Calculated properties

With r²SCAN, we obtain for MoTlBr6 [Fm-3m] a density of electronic states g(E) within roughly 0.2 eV on either side of the Fermi level of 0.942 states/eV per atom, a DOS spin polarization near EF of 100 % and a maximum atom-resolved spin moment of 0.998 Bohr magnetons.

Calculations on CoRhPt4 [Cmmm, #65] with MACE-MPA-0 (machine-learned potential) yield a mean atomic volume of 14.8 Å³ per atom.

Calculations on SrPdBr6 [R-3m, #166] with GGA-PBEsol (remark: doubtful: the gap is so narrow that the bands may be crossed or inverted) yield a calculated bandgap of 0.13 eV.

Calculations on RbZn2Br5 [C2, #5] (on the lattice of RbZn2I5) with HSE yield a mean NN distance of 2.539 Å and an average first-shell bond length around the Br site of 2.452 Å.

With r²SCAN, we obtain for RbCdSbCl6 [P312] (+1.2% biaxial strain in the (0001) plane) a calculated bandgap of 3.75 eV.

With PET-OMat-S (machine-learned potential), we obtain for Ru3CoNi4 [P4/mmm, #123] (remark: without LO-TO splitting) a maximum zone-center phonon frequency (no LO-TO splitting) of 242 1/cm.

With HSE, we obtain for CaFeIrGe2 [I-4m2, #119] (+1.5% biaxial strain in the (100) plane) a magnetic moment of 0.65 μB per atom.

Calculations on KLi2LaI6 [R3] with MACE-MPA-0 (machine-learned potential) yield an E_form of -1.52 eV per atom.